Simulation summary

Crystal  Symmetry  Functional  Elastic Debye temperature [K]
YScTa2O8  P2  DFT-PBEsol  384.6
ZnSiCS  R3m  DFT-PBEsol  622.4